CdSiN$_{2}$ in No. 122 ((001) biaxial strain, ε = -2.4%) was studied in HSE06, where its theoretical band gap equals 3.10 eV.
In4AlGaN6 in Pm was studied in TASK, where its theoretical E$_{g}$^dir equals 1.077 eV.
CaBi in No. 194 ((0001) biaxial strain, ε = +0.8%) was studied in PET-OMat-S (machine-learned potential), where its volume equals 36.1 Å3/atom.
Within HSE06+D3(BJ), SnPt$_{2}$S$_{2}$Se$_{4}$ in No. 12 is found to have a theoretical E$_{g}$^dir of 1.431 eV, a Voigt–Reuss–Hill shear modulus of 35.74 GPa, a VRH-averaged elastic modulus E of 87.94 GPa and a Voigt-Reuss-Hill Poisson ratio ν$_{VRH}$ of 0.230.
Within LDA, Sr2RuH6 in Fm-3m is found to have a formation enthalpy of -0.76 eV/atom.
Within PET-OMAD-S (machine-learned potential), TiHfAu in No. 164 is found to have a volume of 17.7 Å3/atom.
Within PBEsol, CuRh$_{2}$Al$_{4}$ in No. 65 is found to have a formation enthalpy of -0.69 eV/atom.
Within r²SCAN, LuHf$_{2}$NbO$_{8}$ in No. 82 is found to have a volume of 11.4 Å3/atom.